{"formula": "Ga/Nb-substituted BaZrO3 in the perovskite structure (1 Zr-site Ga and 1 Zr-site Nb per 8 f.u.)", "case": "most stable configuration found, fully relaxed, C2/m symmetry, pseudocubic a ≤ b ≤ c", "xc": "r2SCAN+rVV10", "remark": "this method missed its lab check; its symmetry isn't settled; its force constants are noisier than usual", "frequency of the soft mode polarized along a [cm-1]": 110, "ω_soft (E ∥ b) [cm-1]": 110, "soft-mode wavenumber along c [cm-1]": 62, "soft-mode fraction of the ionic dielectric tensor component ε_ion,aa": 0.22, "fraction of the b-axis ionic permittivity due to the soft mode": 0.22, "proportion of the ionic dielectric response along c arising from the soft phonon": 0.36}
{"formula": "rutile TiO2 with 2 Zn for Ti and 4 Ta for Ti in 12 formula units", "case": "lowest arrangement found, stress-free, space group Cmmm, the ideal rutile cell's axes a ≤ b", "xc": "DFT (LDA)", "remark": "the same calculation in r2SCAN+rVV10 missed its lab check; undoped rutile TiO2 comes out much too soft", "frequency of the soft mode polarized along a [cm-1]": 76, "ω_soft (E ∥ b) [cm-1]": 76, "soft-mode wavenumber along c [cm-1]": 121, "soft-mode fraction of the ionic dielectric tensor component ε_ion,aa": 0.21, "fraction of the b-axis ionic permittivity due to the soft mode": 0.21, "proportion of the ionic dielectric response along c arising from the soft phonon": 0.32}
{"formula": "In/F co-doped BaTiO3 perovskite (1 In replacing Ti and 1 F replacing O per 8 f.u.)", "case": "most stable configuration found, fully relaxed, P1 symmetry, pseudocubic a ≤ b ≤ c", "xc": "r2SCAN+rVV10", "remark": "this method missed its lab check; the cell is polar, so this may be a frozen ferroelectric's response", "frequency of the soft mode polarized along a [cm-1]": 218, "ω_soft (E ∥ b) [cm-1]": 167, "soft-mode wavenumber along c [cm-1]": 163, "soft-mode fraction of the ionic dielectric tensor component ε_ion,aa": 0.51, "fraction of the b-axis ionic permittivity due to the soft mode": 0.16, "proportion of the ionic dielectric response along c arising from the soft phonon": 0.15}
{"formula": "anatase TiO2 with 1 In for Ti and 1 Sb for Ti in 16 formula units", "case": "lowest arrangement found, stress-free, space group P1, the ideal anatase cell's axes a ≤ b", "xc": "DFT-PBEsol", "remark": "the same calculation in r2SCAN+rVV10 missed its lab check; functionals disagree on whether it's polar; the cell is polar, so this may be a frozen ferroelectric's response", "frequency of the soft mode polarized along a [cm-1]": 109, "ω_soft (E ∥ b) [cm-1]": 231, "soft-mode wavenumber along c [cm-1]": 302, "soft-mode fraction of the ionic dielectric tensor component ε_ion,aa": 0.10, "fraction of the b-axis ionic permittivity due to the soft mode": 0.35, "proportion of the ionic dielectric response along c arising from the soft phonon": 0.26}
{"formula": "rutile TiO2 with 2 La for Ti and 1 W for Ti in 16 formula units", "case": "lowest arrangement found, stress-free, space group P1, the ideal rutile cell's axes a ≤ b", "xc": "DFT-PBEsol", "remark": "the same calculation in r2SCAN+rVV10 missed its lab check; the rutile cell is partly reconstructed; the rutile cell can't hold a distortion that may lower it; the cell is polar, so this may be a frozen ferroelectric's response; undoped rutile TiO2 comes out much too soft", "frequency of the soft mode polarized along a [cm-1]": 48, "ω_soft (E ∥ b) [cm-1]": 214, "soft-mode wavenumber along c [cm-1]": 115, "soft-mode fraction of the ionic dielectric tensor component ε_ion,aa": 0.09, "fraction of the b-axis ionic permittivity due to the soft mode": 0.13, "proportion of the ionic dielectric response along c arising from the soft phonon": 0.15}
{"formula": "Sc/F co-doped BaZrO3 perovskite (1 Sc replacing Zr and 1 F replacing O per 8 f.u.)", "case": "lowest in energy of the configurations tested, no applied stress, space group Pm, referred to pseudocubic axes a ≤ b ≤ c", "xc": "DFT (LDA)", "remark": "the same calculation in r2SCAN+rVV10 missed its lab check; the cell is polar, so this may be a frozen ferroelectric's response", "frequency of the soft mode polarized along a [cm-1]": 113, "ω_soft (E ∥ b) [cm-1]": 108, "soft-mode wavenumber along c [cm-1]": 124, "soft-mode fraction of the ionic dielectric tensor component ε_ion,aa": 0.33, "fraction of the b-axis ionic permittivity due to the soft mode": 0.51, "proportion of the ionic dielectric response along c arising from the soft phonon": 0.19}
{"formula": "anatase TiO2 co-doped with 1 In and 1 V on Ti sites per 16 formula units", "case": "most stable configuration found, fully relaxed cell, P1 symmetry, ideal anatase axes with a ≤ b", "xc": "DFT-PBEsol", "remark": "the same calculation in r2SCAN+rVV10 missed its lab check; the cell is polar, so this may be a frozen ferroelectric's response", "frequency of the soft mode polarized along a [cm-1]": 34, "ω_soft (E ∥ b) [cm-1]": 229, "soft-mode wavenumber along c [cm-1]": 306, "soft-mode fraction of the ionic dielectric tensor component ε_ion,aa": 0.65, "fraction of the b-axis ionic permittivity due to the soft mode": 0.10, "proportion of the ionic dielectric response along c arising from the soft phonon": 0.17}
{"formula": "rutile-structured TiO2 with Ti-site co-substitution of 1 Be and 1 W per 16-f.u. supercell", "case": "energetically most favorable arrangement found, stress-free (P1), referred to the ideal rutile cell with a ≤ b", "xc": "DFT (LDA)", "remark": "the same calculation in r2SCAN+rVV10 missed its lab check; the rutile cell is partly reconstructed; the rutile cell can't hold a distortion that may lower it; the cell is polar, so this may be a frozen ferroelectric's response; undoped rutile TiO2 comes out much too soft", "frequency of the soft mode polarized along a [cm-1]": 174, "ω_soft (E ∥ b) [cm-1]": 161, "soft-mode wavenumber along c [cm-1]": 85, "soft-mode fraction of the ionic dielectric tensor component ε_ion,aa": 0.39, "fraction of the b-axis ionic permittivity due to the soft mode": 0.23, "proportion of the ionic dielectric response along c arising from the soft phonon": 0.21}
{"formula": "Ruddlesden-Popper-type Ca4Hf3O10", "case": "P21/c film, (001) orientation, biaxial strain of 0%, a ≤ b along the ideal Ruddlesden-Popper axes", "xc": "DFT (LDA)", "remark": "the same calculation in r2SCAN+rVV10 missed its lab check; the Ruddlesden-Popper cell can't hold tilts that may lower it; r2SCAN+rVV10 missed a lab check of how strain shifts anatase's soft mode", "frequency of the soft mode polarized along a [cm-1]": 173, "ω_soft (E ∥ b) [cm-1]": 173, "soft-mode wavenumber along c [cm-1]": 76, "soft-mode fraction of the ionic dielectric tensor component ε_ion,aa": 0.14, "fraction of the b-axis ionic permittivity due to the soft mode": 0.14, "proportion of the ionic dielectric response along c arising from the soft phonon": 0.14}
{"formula": "TiO2/HfO2 superlattice (anatase structure, (100) orientation)", "case": "2/1 layers, no applied stress, C2/m structure, ideal anatase setting", "xc": "DFT (LDA)", "remark": "the same calculation in r2SCAN+rVV10 missed its lab check; functionals give different space groups", "frequency of the soft mode polarized along a [cm-1]": 238, "ω_soft (E ∥ b) [cm-1]": 56, "soft-mode wavenumber along c [cm-1]": 303, "soft-mode fraction of the ionic dielectric tensor component ε_ion,aa": 0.70, "fraction of the b-axis ionic permittivity due to the soft mode": 0.14, "proportion of the ionic dielectric response along c arising from the soft phonon": 0.65}
{"formula": "Pb-substituted perovskite SrTiO3 (4 Pb on Sr sites per 8 formula units)", "case": "single SQS, zero stress, space group P42mc, pseudocubic axes a ≤ b ≤ c", "xc": "DFT-PBEsol", "remark": "the same calculation in r2SCAN+rVV10 missed its lab check; the cell is polar, so this may be a frozen ferroelectric's response; omits the quantum motion that keeps real SrTiO3 non-polar", "frequency of the soft mode polarized along a [cm-1]": 78, "ω_soft (E ∥ b) [cm-1]": 78, "soft-mode wavenumber along c [cm-1]": 113, "soft-mode fraction of the ionic dielectric tensor component ε_ion,aa": 0.22, "fraction of the b-axis ionic permittivity due to the soft mode": 0.22, "proportion of the ionic dielectric response along c arising from the soft phonon": 0.10}
{"formula": "Ruddlesden-Popper-type Sr5Ti4O13 with hafnium substituting for 1 of the titanium atoms in 2 formula units", "case": "no residual stress, S.G. C2, a ≤ b in the ideal RP frame", "xc": "DFT (LDA)", "remark": "the same calculation in r2SCAN+rVV10 missed its lab check; functionals disagree on whether it's polar", "frequency of the soft mode polarized along a [cm-1]": 77, "ω_soft (E ∥ b) [cm-1]": 77, "soft-mode wavenumber along c [cm-1]": 196, "soft-mode fraction of the ionic dielectric tensor component ε_ion,aa": 0.13, "fraction of the b-axis ionic permittivity due to the soft mode": 0.13, "proportion of the ionic dielectric response along c arising from the soft phonon": 0.18}
{"formula": "a (110) superlattice of rock-salt MgO and ZnO", "case": "3 and 1 cation planes in turn, stress-free, space group Pmmm, pseudocubic axes a ≤ b", "xc": "DFT (LDA)", "remark": "the same calculation in r2SCAN+rVV10 missed its lab check", "frequency of the soft mode polarized along a [cm-1]": 154, "ω_soft (E ∥ b) [cm-1]": 154, "soft-mode wavenumber along c [cm-1]": 208, "soft-mode fraction of the ionic dielectric tensor component ε_ion,aa": 0.13, "fraction of the b-axis ionic permittivity due to the soft mode": 0.13, "proportion of the ionic dielectric response along c arising from the soft phonon": 0.12}
{"formula": "perovskite BaZrO3 with 1 La for Ba and 1 Na for Ba in 8 formula units", "case": "lowest arrangement found, stress-free, space group P-4m2, pseudocubic axes a ≤ b ≤ c", "xc": "DFT-PBEsol", "remark": "the same calculation in r2SCAN+rVV10 missed its lab check", "frequency of the soft mode polarized along a [cm-1]": 57, "ω_soft (E ∥ b) [cm-1]": 57, "soft-mode wavenumber along c [cm-1]": 49, "soft-mode fraction of the ionic dielectric tensor component ε_ion,aa": 0.18, "fraction of the b-axis ionic permittivity due to the soft mode": 0.18, "proportion of the ionic dielectric response along c arising from the soft phonon": 0.39}
{"formula": "perovskite phase of KTaO3", "case": "(110) film at 0% biaxial strain, space group Pm-3m, pseudocubic axes a ≤ b", "xc": "DFT-PBEsol", "remark": "the same calculation in r2SCAN+rVV10 missed its lab check; r2SCAN+rVV10 missed a lab check of how strain shifts anatase's soft mode; the soft mode is very sensitive to the pseudopotentials", "frequency of the soft mode polarized along a [cm-1]": 72, "ω_soft (E ∥ b) [cm-1]": 72, "soft-mode wavenumber along c [cm-1]": 74, "soft-mode fraction of the ionic dielectric tensor component ε_ion,aa": 0.97, "fraction of the b-axis ionic permittivity due to the soft mode": 0.97, "proportion of the ionic dielectric response along c arising from the soft phonon": 0.97}